Calculated properties

monoclinic CuGaTeSe [Cc, No. 9] was studied in r2SCANh, where its energy of formation equals -0.50 eV/atom. Within r2SCAN+U, orthorhombic Ra$_{2}$MnTiO$_{5}$ [Ima2, No. 46] is found to have a lowest optical vibration of 65 cm⁻¹. Within r2SCAN+U, SrBiFeTiO6 [R3] is found to have a shear modulus of 66 GPa and a Young's modulus of 167 GPa. Within r²SCAN, tetragonal Sr$_{2}$MnSbO$_{6}$ [I4/m, No. 87] is found to have a free path beyond which half of the heat is carried at 300 K by the Boltzmann equation in r2SCAN of 18.3 nm and a share of the heat-carrying phonons' scattering that is by four-phonon collisions at 300 K by the Boltzmann equation in r2SCAN of 10.5 %. A (121) slab of tetragonal Mn$_{4}$RuAl$_{5}$ [P4/m, No. 83] was studied in r²SCAN, where its surface energy equals 1.53 J/m2. hexagonal Ti$_{2}$CdN [P6$_{3}$/mmc, No. 194] was studied in r²SCAN, where its volume equals 14.2 Å³/atom. A (11$\bar{2}$0) slab of rhombohedral HgZnTeSe [R3m, No. 160] was studied in r2SCAN+rVV10, where its surface energy equals 0.37 J/m2. Within r2SCAN+U, monoclinic K$_{2}$MoF$_{5}$ [C2/c, No. 15] is found to have a largest atomic moment of 1.73 μB, a magnetisation of 0.00 T and a lead of parallel spins over the best other order of -2 meV per magnetic atom. In4Sb2S9 [P21/m] was studied in r²SCAN, where its density equals 4.28 g/cm³, its energy above competing phases equals 78 meV/atom and its cohesive energy equals 3.29 eV/atom. Within r²SCAN, rhombohedral CdGaPS [R3m, No. 160] is found to have an energy of formation of -0.63 eV/atom. Cd2Ge2AsP3 [C2] (temperature: 300) was studied in Boltzmann equation in r2SCAN+rVV10, where its mean lattice thermal conductivity in r2SCAN with dispersion forces at 300 K equals 10.23 W/(m K), its lattice thermal conductivity in its worst direction at 300 K by the Boltzmann equation in r2SCAN equals 9.65 W/(m K), its ratio of the best direction's lattice thermal conductivity to the worst's at 300 K by the Boltzmann equation in r2SCAN equals 1.13, its mean width of the phonons, as a share of their frequency, at 300 K by the Boltzmann equation in r2SCAN equals 0.84 % and its share of the lattice thermal conductivity that is tunnelling between modes at 300 K by the Boltzmann equation in r2SCAN equals 0.51 %. Within r²SCAN, monoclinic Ca$_{5}$Al$_{2}$ [P2$_{1}$/m, No. 11] is found to have a volume of 32.5 Å³/atom. Within r²SCAN, monoclinic Dy$_{2}$Cr$_{2}$C$_{3}$ [C2/m, No. 12] is found to have a volume of 13.4 Å³/atom. orthorhombic K$_{3}$GaP$_{2}$ [Ibam, No. 72] was studied in ensemble Monte Carlo (on r2SCAN's valleys corrected by HSE06), where its fall of the electrons' velocity between the field of its maximum and twice that field equals 34 %, its maximum drift velocity of electrons equals 1.28 10⁷ cm/s, its field at which electrons reach 90% of their maximum velocity equals 48 kV/cm, its electron mobility along the field by Monte Carlo equals 270 cm²/(V s), its field at the electrons' peak velocity equals 63 kV/cm and its mean energy of electrons at 100 kV/cm equals 0.401 eV. Cu3Zn4Ga [P-6m2] was studied in r²SCAN, where its net moment equals 0.00 μB/atom. Within r²SCAN, ScPt2In2 [Pmmn] is found to have a shear modulus of 36 GPa and a Young's modulus of 99 GPa.